First-principles data

compound, symmetry, system, theory, remark, result
Y4GeTe4, C2/m, interstitial H, r2SCAN+rVV10 with HSE06 band edges, -, transition level above valence band (+1/0) 0.17 eV; transition level below conduction band (+1/0) 0.01 eV
Ga(IO3)3, P6_3, Zn substituting for Ga (Zn_Ga), r2SCAN with HSE06 band edges, further charges may be stable, zero phonon line (electron capture at charge 0) 3.64 eV; relaxation energy (electron capture at charge 0) 0.99 eV; mean phonon energy (electron capture at charge 0) 50 meV; lower bound on the Huang Rhys factor (electron capture at charge 0) 19.6; classical barrier to nonradiative capture (electron capture at charge 0) 1.78 eV; emission peak if radiative (electron capture at charge 0) 2.65 eV
Sr5Mo2N7, P-1, "O substituting for N (O_N), Wyckoff 2i, at 0.47 0.35 0.42 in direct coordinates", r2SCAN with HSE06 band edges, further charges may be stable, transition level above valence band (+1/0) 1.53 eV; transition level below conduction band (+1/0) 0.56 eV
ErMoO4Cl, C2/m, Cl vacancy defect (Vac_Cl), r2SCAN with HSE06 band edges, further charges may be stable, unpaired electrons (charge +1) 0.00; unpaired electrons (charge 0) 1
CuV2O6, P-1, -, DFT (r2SCAN), -, nearest neighbours (V–O) 1.66 Å; nearest neighbours (Cu–O) 1.89 Å
Sb2S3, C2/m, "Mn substituting for Sb (Mn_Sb), Wyckoff 4i, at 0.13 0 0.49 in direct coordinates", r2SCAN+rVV10 with HSE06 band edges, further charges may be stable, unpaired electrons (charge +1) 3; unpaired electrons (charge 0) 4; unpaired electrons (charge -1) 5
CaGe(PO4)2(101), C2/m, "top layer 2 O, then 2 O and P, from the bulk band edges", DFT (r2SCAN), -, electron affinity 2.85 eV
CaTi2O5, Pbam, "O vacancy defect (Vac_O), 4f site at (0, 0.5, 0.29)", r2SCAN with HSE06 band edges, further charges may be stable, unpaired electrons (charge +2) 0.00; unpaired electrons (charge +1) 1
Ba3WO6, R-3, "(21-34) surface, ending in Ba over Ba2O6, from the bulk band edges", DFT (r2SCAN), -, ionization potential 4.34 eV
ScAlCO, P63mc, "(10-10) surface, ending in half a plane of Al2O2 over ScC, from the bulk band edges", hybrid DFT (HSE06), -, electron affinity 2.24 eV
ZnFe2(AsO4)2(OH)2(011), P2_1/c, "top layer 0.5 H (out of OH), then a half layer of O, a half layer of Zn, a half layer of O, OH0.5 (out of OH), FeO, H, O, O, As, O, O, O, Fe and O", r2SCAN+U, -, surface energy 0.67 J/m²
Hg2SnS2Br2(001), P2_1/c, "top layer 2 Br (out of HgBr2), then Sn, S and Sn, from the bulk band edges", r2SCAN+rVV10, -, ionization potential 6.07 eV
monoclinic HfO2, P21/c, interstitial Ta, DD-RSH-CAM, -, transition level above valence band (+2/+1) 4.85 eV; transition level below conduction band (+2/+1) 2.02 eV; transition level above valence band (+1/0) 5.42 eV; transition level below conduction band (+1/0) 1.45 eV; transition level above valence band (0/-1) 5.72 eV; transition level below conduction band (0/-1) 1.14 eV
BaAg2Te2, Pnma, "neutral Ag vacancy defect (Vac_Ag), Ag-rich growth conditions, 4c site at fractional coordinates (0.06, 0.25, 0.55)", r2SCAN+rVV10, -, defect formation energy 0.27 eV
HgSnSe(111), Cmme, "top layer a half layer of Hg, then Sn", r2SCAN+rVV10, -, outer atoms move out from slab middle (Hg) 0.00 Å
PtVTe4, C2/m, -, r2SCAN+rVV10, -, states at Fermi level with spin-orbit coupling 0.40 per eV per atom
LaAlO3, Cmcm, Al interstitial (Al_i), r2SCAN with HSE06 band edges, further charges may be stable, zero phonon line (hole capture at charge +1) 4.22 eV; relaxation energy (hole capture at charge +1) 1.33 eV; mean phonon energy (hole capture at charge +1) 64 meV; lower bound on the Huang Rhys factor (hole capture at charge +1) 20.7; classical barrier to nonradiative capture (hole capture at charge +1) 1.57 eV; emission peak if radiative (hole capture at charge +1) 2.89 eV
GaN, -, Ge substituting for Ga complexed with B substituting for Ga (Ge_Ga–B_Ga), hybrid DFT (HSE06), -, net spin moment (charge +1) 0 μB
half-Heusler ZrNiSn, F-43m, B substituting for Sn (B_Sn), r2SCAN with HSE06 band edges, -, transition level above valence band (0/-1) 0.03 eV; transition level below conduction band (0/-1) 0.55 eV
TiTa2O6, P42/mnm, -, DFT (r2SCAN), -, nearest neighbours (Ta–O) 1.99 Å; nearest neighbours (Ti–O) 2.09 Å
Al0.75Ti0.25N, P63mc, random alloy, DFT (r2SCAN), -, mean sizes of spin moments in atomic spheres (Ti) 0.19 μB
Ca3WO6, R-3, Sm substituting for Ca (Sm_Ca), r2SCAN with HSE06 band edges, further charges may be stable, zero phonon line (hole capture at charge 0) 3.76 eV; relaxation energy (hole capture at charge 0) 0.93 eV; mean phonon energy (hole capture at charge 0) 82 meV; lower bound on the Huang Rhys factor (hole capture at charge 0) 11.3; classical barrier to nonradiative capture (hole capture at charge 0) 2.16 eV; emission peak if radiative (hole capture at charge 0) 2.83 eV
SrMg2As2, P-3m1, "Se substituting for As (Se_As), under the most favorable growth conditions for the defect", r2SCAN+rVV10 with HSE06 band edges, further charges may be stable, formation energy with Fermi level in mid gap 0.00 eV
B6O, R-3m, N on O's site, hybrid DFT (HSE06), -, transition level above valence band (0/-1) 1.42 eV; transition level below conduction band (0/-1) 1.39 eV